DFT results

optB88-vdW predicts that the (110) surface plane of CsRb4Br5 (I4/mmm) (13.9 Å film) (remark: doubtful: it includes the strain energy of another functional's geometry) has a surface energy of 0.18 J/m2.